formula & space group & functional & result \\
\hline
K3Pa3PuSe8 & R-3m & r2SCAN+rVV10 & mean Bader basin volume (K) 21.8 Å³; mean Bader basin volume (Pa) 22.1 Å³; mean Bader basin volume (Pu) 22.0 Å³; mean Bader basin volume (Se) 38.4 Å³ \\
Rh5Ge2Si & Pbam & DFT (r2SCAN) & mean Bader basin volume (Rh) 15.5 Å³; mean Bader basin volume (Ge) 12.1 Å³; mean Bader basin volume (Si) 8.9 Å³ \\
NaIn$_3$S$_5$ & Pbam, No. 55 & DFT (r2SCAN) & mean Bader basin volume (Na) 9.3 Å³; mean Bader basin volume (In) 15.4 Å³; mean Bader basin volume (S) 27.6 Å³ \\
Pd$_2$TaGa & P4/mmm, No. 123 & DFT (r2SCAN) & mean Bader basin volume (Pd) 17.0 Å³; mean Bader basin volume (Ta) 14.9 Å³; mean Bader basin volume (Ga) 11.8 Å³ \\
LaOI & P4/nmm & r2SCAN+rVV10 & mean Bader basin volume (La) 20.1 Å³; mean Bader basin volume (O) 13.4 Å³; mean Bader basin volume (I) 45.3 Å³ \\
C$_{20}$H$_{22}$Br$_2$I$_2$N$_8$O$_4$S$_2$ & P$\bar{1}$, No. 2 & r2SCAN+rVV10 & mean Bader basin volume (C) 9.9 Å³; mean Bader basin volume (H) 4.6 Å³; mean Bader basin volume (O) 17.4 Å³; mean Bader basin volume (N) 14.4 Å³; mean Bader basin volume (S) 5.5 Å³; mean Bader basin volume (I) 48.3 Å³ \\
Ba$_2$SrIn$_2$ & P$\bar{3}$m1, No. 164 & DFT (r2SCAN) & mean Bader basin volume (Ba) 38.0 Å³; mean Bader basin volume (Sr) 26.5 Å³; mean Bader basin volume (In) 56.5 Å³ \\
Zn(NO$_3$)$_2$ & Pa$\bar{3}$, No. 205 & DFT (r2SCAN) & mean Bader basin volume (Zn) 9.4 Å³; mean Bader basin volume (N) 5.7 Å³; mean Bader basin volume (O) 13.4 Å³ \\
AgSCl & Cm, No. 8 & r2SCAN+rVV10 & mean Bader basin volume (Ag) 18.8 Å³; mean Bader basin volume (S) 22.0 Å³; mean Bader basin volume (Cl) 27.2 Å³ \\
PaSe$_2$I$_2$ & C2/m, No. 12 & r2SCAN+rVV10 & mean Bader basin volume (Pa) 20.9 Å³; mean Bader basin volume (Se) 33.1 Å³; mean Bader basin volume (I) 45.1 Å³ \\
ZnTeO4 & C2/c & DFT (r2SCAN) & mean Bader basin volume (Zn) 10.8 Å³; mean Bader basin volume (Te) 8.8 Å³; mean Bader basin volume (O) 15.0 Å³ \\
Y$_2$Ru$_2$In & P4/mbm, No. 127 & DFT (r2SCAN) & mean Bader basin volume (Y) 15.8 Å³; mean Bader basin volume (Ru) 24.8 Å³; mean Bader basin volume (In) 25.0 Å³ \\